Simulation summary

LiCu3 (I4/mmm) by DFT-r2SCAN → ρ_calc 7.10 g/cm3, formation energy ΔE_cp relative to the most competing phases 25 meV per atom, cohesive energy (E_coh) 3.32 eV atom⁻¹, N(E_F) 0.29 per eV per atom
Rh2WMg (Fm-3m, No. 225) by DFT-r2SCAN → ρ_calc 11.56 g/cm3, formation energy ΔE_cp relative to the most competing phases 247 meV per atom, cohesive energy (E_coh) 5.28 eV atom⁻¹, N(E_F) 0.98 per eV per atom
Al2Sr3P4 (C2/c, No. 15) by r2SCAN+rVV10 → ρ_calc 3.30 g/cm3, formation energy ΔE_cp relative to the most competing phases -50 meV per atom, cohesive energy (E_coh) 4.25 eV atom⁻¹
PtTl2 (I4/mcm) by DFT-r2SCAN → ρ_calc 14.80 g/cm3, formation energy ΔE_cp relative to the most competing phases 25 meV per atom, cohesive energy (E_coh) 3.39 eV atom⁻¹, N(E_F) 0.36 per eV per atom
ZnRhHf (Cmcm, No. 63) by DFT-r2SCAN → ρ_calc 11.66 g/cm3, formation energy ΔE_cp relative to the most competing phases -36 meV per atom, cohesive energy (E_coh) 5.17 eV atom⁻¹, N(E_F) 0.42 per eV per atom
Y2Si (I4/mmm, No. 139) by DFT-r2SCAN → ρ_calc 4.50 g/cm3, formation energy ΔE_cp relative to the most competing phases 83 meV per atom, cohesive energy (E_coh) 4.92 eV atom⁻¹, N(E_F) 0.69 per eV per atom
La2O (P4/mmm, No. 123) by DFT-r2SCAN → ρ_calc 7.05 g/cm3, formation energy ΔE_cp relative to the most competing phases 40 meV per atom, cohesive energy (E_coh) 5.57 eV atom⁻¹, N(E_F) 0.99 per eV per atom
LaCaI5 (Cmcm, No. 63) by r2SCAN+rVV10 → ρ_calc 4.72 g/cm3, formation energy ΔE_cp relative to the most competing phases 32 meV per atom, cohesive energy (E_coh) 3.73 eV atom⁻¹
Ir2Rh7 (P-31m, No. 162) by DFT-r2SCAN → ρ_calc 14.75 g/cm3, formation energy ΔE_cp relative to the most competing phases 3 meV per atom, cohesive energy (E_coh) 5.83 eV atom⁻¹, N(E_F) 1.09 per eV per atom
La2TiO5 (Pnma) by DFT-r2SCAN → ρ_calc 5.44 g/cm3, formation energy ΔE_cp relative to the most competing phases -24 meV per atom, cohesive energy (E_coh) 7.02 eV atom⁻¹ [lab value: density = 5500 kg/m³]
AlCuNi (Cmcm, No. 63) by DFT-r2SCAN → ρ_calc 7.07 g/cm3, formation energy ΔE_cp relative to the most competing phases 37 meV per atom, cohesive energy (E_coh) 4.46 eV atom⁻¹, N(E_F) 0.26 per eV per atom
L12 Ga3Sc (Pm-3m, No. 221) by DFT-r2SCAN → ρ_calc 6.25 g/cm3, formation energy ΔE_cp relative to the most competing phases -45 meV per atom, cohesive energy (E_coh) 3.65 eV atom⁻¹, N(E_F) 0.43 per eV per atom
tetragonal BaO2 by DFT-r2SCAN → ρ_calc 5.65 g/cm3, formation energy ΔE_cp relative to the most competing phases -208 meV per atom, cohesive energy (E_coh) 4.66 eV atom⁻¹ [lab value: density = 5.43 g/cm³ (tetragonal)]
In2Sc4O (I4/mmm, No. 139) by DFT-r2SCAN → ρ_calc 4.93 g/cm3, formation energy ΔE_cp relative to the most competing phases 54 meV per atom, cohesive energy (E_coh) 4.65 eV atom⁻¹, N(E_F) 0.19 per eV per atom
tetragonal spinel Mn2MgO4 by r2SCAN+rVV10 → ρ_calc 4.37 g/cm3, formation energy ΔE_cp relative to the most competing phases -2 meV per atom, cohesive energy (E_coh) 5.28 eV atom⁻¹
Al5CuW2 (P4/mmm, No. 123) by DFT-r2SCAN → ρ_calc 8.12 g/cm3, formation energy ΔE_cp relative to the most competing phases 30 meV per atom, cohesive energy (E_coh) 4.89 eV atom⁻¹, N(E_F) 0.09 per eV per atom
Os2PrSi2 (I4/mmm, No. 139) by DFT-r2SCAN → ρ_calc 10.90 g/cm3, formation energy ΔE_cp relative to the most competing phases -92 meV per atom, N(E_F) 0.46 per eV per atom
CdBaPF (P4/nmm, No. 129) by r2SCAN+rVV10 → ρ_calc 5.64 g/cm3, formation energy ΔE_cp relative to the most competing phases -18 meV per atom, cohesive energy (E_coh) 4.07 eV atom⁻¹
InScEr (P63/mmc, No. 194) by DFT-r2SCAN → ρ_calc 7.23 g/cm3, formation energy ΔE_cp relative to the most competing phases 1 meV per atom, N(E_F) 0.93 per eV per atom
Ni3Y2B6 (Cmmm, No. 65) by DFT-r2SCAN → ρ_calc 6.03 g/cm3, formation energy ΔE_cp relative to the most competing phases 8 meV per atom, cohesive energy (E_coh) 6.00 eV atom⁻¹, N(E_F) 0.32 per eV per atom
alpha-Ga4GeO8 (C2/m, No. 12) by DFT-r2SCAN → ρ_calc 5.65 g/cm3, formation energy ΔE_cp relative to the most competing phases 1 meV per atom, cohesive energy (E_coh) 4.94 eV atom⁻¹
Ti6Ge5 (Ibam, No. 72) by DFT-r2SCAN → ρ_calc 6.19 g/cm3, formation energy ΔE_cp relative to the most competing phases 15 meV per atom, cohesive energy (E_coh) 5.02 eV atom⁻¹, N(E_F) 0.85 per eV per atom
Sc2OSe2 (C2/m) by DFT-r2SCAN → ρ_calc 4.32 g/cm3, formation energy ΔE_cp relative to the most competing phases 44 meV per atom, cohesive energy (E_coh) 5.75 eV atom⁻¹
CaBa2O3 (P-3m1, No. 164) by DFT-r2SCAN → ρ_calc 5.39 g/cm3, formation energy ΔE_cp relative to the most competing phases 89 meV per atom, cohesive energy (E_coh) 5.27 eV atom⁻¹